{"compound": "LaLu3O6", "space_group": "Pmn21", "system": "+1% biaxial strain in the (100) plane", "method": "r²SCAN", "lowest zone-center optical phonon frequency (negative if imaginary) [cm⁻¹]": 46.42, "average high-frequency dielectric constant": 4.551, "direction-averaged n(0)": 2.133}
{"compound": "VTl₃O₄", "space_group": "Imm2, orthorhombic", "system": "uniaxial strain ε = -1.5% along [100]", "method": "r²SCAN", "lowest zone-center optical phonon frequency (negative if imaginary) [cm⁻¹]": 26.15, "average high-frequency dielectric constant": 5.213, "direction-averaged n(0)": 2.283}